Computed values

* Pd2PtMg3 (110) surface in #123, slab thickness = 12.7 Å: r2SCAN+SOC DOS within ~0.2 eV of E_F 0.403 states/eV per atom
* AlZnAu2La, thin (100)-oriented layer, with a thickness of about 8 Å: GGA-PBEsol DOS within ~0.2 eV of E_F 0.708 states/eV per atom